{"formula": "InGaZnO4", "sg": "#10", "case": "vacancy on the indium sublattice, ordered-cation cell, In site, coordination number 6 (O), d_avg = 2.19 Å, M = 1 μB (q = 0), M = 2 μB (q = -1), metastable at q = 0", "xc": "HSE", "remark": "may be a broken-symmetry spin state; one charge is never the lowest (negative U)", "generalized coordinate change ΔQ, charge states 0/-1 [amu^½ Å]": 3.36, "largest shift in atomic position between the relaxed 0 and -1 charge states [angstrom]": 0.21}
{"formula": "α-quartz SiO2", "sg": "#154", "case": "boron–sulfur defect pair (B_Si–S_O), charge -1, atom: S with 1 B at 2.02 Å and 1 Si at 2.04 Å, part of the defect", "xc": "PBEsol ΔSCF on r²SCAN geometries", "remark": "such values missed their lab check, which had only other elements", "S 2p core-level binding energy shift relative to substitutional S on the O site in charge state 0 [eV]": -2.02}